Relaxed structures from a DFT study of the reaction O-InMe2* + OH → O-InMe(OH)* + Me (ligand's substitution by a radical; following O-H* + InMe3 → O-InMe2* + CH4; the grafted In is bonded to one O and one OH of the surface) on hydroxylated bixbyite In2O3(111), with 3.4 bridging OH per nm²

They can include metastable forms and reference structures, such as a clean host or a free molecule. Learned potentials proposed many of the starting structures, and made any amorphous part.

A slab (CH15In49O79), relaxed in r2SCAN+rVV10 with the first 49 atoms held:
144
Lattice="14.3236 0 0 -7.1618 12.4046 0 0 0 27.5" pbc="T T F"
H 4.276 0.312 6.001
H 11.913 3.546 6
H 5.291 8.563 6
H 0.086 6.326 6.257
H -1.729 9.163 6.256
H 1.632 9.319 6.257
O 4.125 0.157 6.938
O 12.12 3.493 6.937
O 5.232 8.755 6.94
O -0.043 6.332 7.211
O 1.694 9.202 7.21
O -1.659 9.272 7.21
O 3.449 5.996 7.622
O -3.696 6.416 7.621
O 0.241 12.394 7.621
O 8.838 3.029 7.812
O 5.363 3.233 7.812
O 7.277 6.14 7.812
O 10.528 0.13 7.859
O 2.008 3.218 7.858
O 8.942 9.052 7.859
In -1.904 5.331 8.169
In 3.492 8.091 8.17
In -1.595 11.385 8.169
In 3.666 1.933 8.328
In 7.031 1.986 8.265
In 10.812 2.209 8.328
In 9.084 5.096 8.264
In 5.364 5.319 8.264
In 7 8.26 8.328
In -0.003 8.269 8.389
In 1.7 5.216 8.525
In -3.497 8.32 8.525
In 1.79 11.269 8.525
In 0.347 2.245 8.673
In -5.394 10.978 8.673
In 5.04 11.583 8.672
O 1.87 0.644 8.817
O 12.826 1.298 8.816
O 6.782 10.46 8.818
O -0.257 4.351 9.133
O 3.517 10.007 9.134
O -3.268 10.448 9.133
O 5.279 0.783 9.196
O 11.002 4.181 9.196
O 5.198 7.437 9.195
O -1.653 7.294 9.305
O 1.667 7.327 9.305
O -0.021 10.185 9.306
O 7.321 2.243 10.333
O 5.453 4.943 10.33
O 8.72 5.217 10.338
O 10.554 1.845 10.534
O 3.479 2.341 10.53
O 7.45 8.199 10.52
O 1.94 4.88 10.693
O -3.91 8.277 10.702
O 1.946 11.658 10.677
O 0.287 2.018 10.85
O -5.542 11.142 10.834
O 5.262 11.649 10.843
In 6.902 10.183 11.122
In 2.054 0.871 11.191
In 5.419 1.281 11.211
In 12.535 1.338 11.19
In 10.505 4.052 11.214
In 5.561 7.055 11.196
In -0.001 4.13 11.318
In -3.563 10.342 11.307
In 3.549 10.349 11.28
In 7.167 4.131 11.372
In 8.768 1.201 11.489
In 3.817 4.212 11.466
In 1.78 6.924 11.451
In 8.895 6.993 11.49
In -2.061 7.392 11.463
In 0.265 10.493 11.454
O -0.298 6.243 11.779
O 1.879 9.021 11.763
O -1.591 9.523 11.767
O 5.174 9.041 11.871
O -1.936 3.381 11.971
O -3.259 12.39 11.961
O 6.887 0.054 12.143
O 3.76 6.424 12.128
O 10.808 5.948 12.163
O 5.605 3.045 12.379
O 8.894 3.329 12.391
O 6.978 6.034 12.399
O 7.233 10.413 13.236
O 12.657 0.907 13.337
O 1.633 0.955 13.327
O 3.558 10.681 13.43
O 9.163 0.837 13.494
O 0.278 3.941 13.494
O 3.341 4.075 13.474
O 8.922 7.488 13.528
O -3.835 10.178 13.462
O 1.493 6.985 13.816
O -1.863 7.613 13.804
O 0.373 10.203 13.806
In 2.111 9.09 13.944
In -0.345 6.02 13.959
In 5.336 9.495 13.954
In -1.752 9.684 13.954
In -1.671 3.025 14.139
In -3.675 12.335 14.138
In 7.347 0.001 14.335
In 3.498 6.059 14.319
In 7.148 12.325 14.265
In 10.652 6.341 14.352
In 10.885 0.128 14.511
In 1.898 2.91 14.464
In 8.993 2.931 14.464
In 5.247 3.17 14.453
In 7.288 6.289 14.475
In 8.806 9.344 14.47
O 3.833 8.162 14.726
O -2.003 5.042 14.778
O -1.77 11.612 14.777
O 7.067 2.125 14.894
O 8.965 5.044 14.908
O 5.482 5.264 14.914
O 3.692 1.845 15.034
O 10.915 2.239 15.073
O 6.876 8.435 15.228
O -5.449 11.397 15.345
O 0.025 1.928 15.405
O 5.569 11.218 15.399
O 2.186 4.785 15.694
O -4.083 8.132 15.678
O 1.969 11.844 15.702
H -5.597 11.25 16.316
H -0.101 1.91 16.36
H 2.355 4.753 16.64
H -4.166 8.076 16.634
H 1.926 11.995 16.651
In 6.117 9.702 16.846
O 7.951 10.374 17.505
H 4.263 7.998 17.755
C 4.585 8.961 18.145
H 3.746 9.654 18.124
H 8.07 10.399 18.456
H 4.95 8.853 19.164
